First-principles data

## yttrium scandium gallium nitride (YScGaN3) (P3m1, No. 156)
TASK results
electron effective mass: 0.40 m_e

## HgZnSi2P4 (I-4, No. 82)
HLE16 results
electron effective mass: 0.32 m_e

## calcium gallate (P21/m, No. 11)
LDA results
electron effective mass: 0.33 m_e

## yttrium palladium oxide (Y2Pd2O5) (P42/m, No. 84)
WC results
electron effective mass: 1.31 m_e

## AgAuBr2Cl2 (P-1, No. 2)
r2SCAN+D3(BJ) results
electron effective mass: 0.94 m_e

## CaZrSiGeO7 (P1, No. 1)
r2SCAN+D3(BJ)-ATM results
electron effective mass: 0.57 m_e

## AlGa2PAs2 (I-4m2, No. 119)
BLYP results
electron effective mass: 0.08 m_e

## Na2CuSbS4 (I-42m)
r2SCAN+SOC results
electron effective mass: 0.29 m_e

## bismuth niobate (Pbcn, No. 60)
r2SCAN results
electron effective mass: 1.28 m_e

## rubidium potassium gold phosphide (RbKAuP) (P21/m, No. 11)
r2SCAN results
electron effective mass: 0.33 m_e

## Na2LaAgI6 (P-3m1)
r2SCAN results
remark: doubtful
electron effective mass: 3.07 m_e

## Pb3Ge2Se2Te3 (R3m)
BLYP results
electron effective mass: 0.21 m_e

## LiTaPtCd intermetallic (F-43m, No. 216)
rSCAN results
electron effective mass: 1.62 m_e

## NaICl6 (R-3)
PBEsol+SOC results
remark: doubtful
electron effective mass: 5.64 m_e

## NaPSe3 (C2/m, No. 12)
HLE17 results
electron effective mass: 1.63 m_e

## lithium lutetium bismuth telluride (Li2LuBiTe4) (P2/m, No. 10)
HSE06 results
remark: doubtful
electron effective mass: 0.24 m_e

## sodium indium sulfide (NaInS2) (P-3m1, No. 164)
PBEsol results
electron effective mass: 0.19 m_e

## yttrium niobate (C2/m, No. 12)
PBEsol results
electron effective mass: 1.21 m_e

## Li2In2Se3Te (C2, No. 5)
r2SCAN results
electron effective mass: 0.24 m_e

## Mg4HgO5 (C2/m)
PBEsol results
electron effective mass: 0.29 m_e

## sodium cadmium aluminum sulfide (NaCd2AlS4) (I-42m, No. 121)
PBEsol results
electron effective mass: 0.21 m_e

## gold rhodium sulfide (AuRhS2) (R-3m, No. 166)
TASK results
electron effective mass: 0.35 m_e

## cesium potassium lanthanum telluride (Cs2KLa3Te6) (C2/m, No. 12)
PBEsol results
remark: doubtful
electron effective mass: 0.54 m_e

## calcium zinc oxide (CaZn2O3) (P63mc, No. 186)
r2SCAN results
electron effective mass: 0.27 m_e

## BaSrMgTeO6 (Cm)
HSE06 results
remark: doubtful
electron effective mass: 0.36 m_e

## SrBeSbH (P3m1, No. 156)
LAK results
electron effective mass: 0.48 m_e

## Ba2ZnO2I2 (C2/m, No. 12)
PBEsol results
electron effective mass: 0.34 m_e

## BaSrCrTaO6 (F-43m, No. 216)
PBEsol results
remark: not the ground state
electron effective mass: 0.54 m_e

## gold tin sulfide (Au2SnS3) (Cc, No. 9)
vdW-DF3-opt1 results
remark: doubtful: the gap is so narrow that the bands may be inverted
electron effective mass: 0.27 m_e

## magnesium beryllium zinc sulfide (Mg2BeZnS4) (R3m, No. 160)
r2SCAN results
electron effective mass: 0.30 m_e

## CsSbSTe (R3m, No. 160)
PBEsol+D3(BJ) results
electron effective mass: 0.16 m_e

## lithium tetrafluoroaurate (I4/mcm, No. 140)
LDA results
remark: doubtful
electron effective mass: 1.46 m_e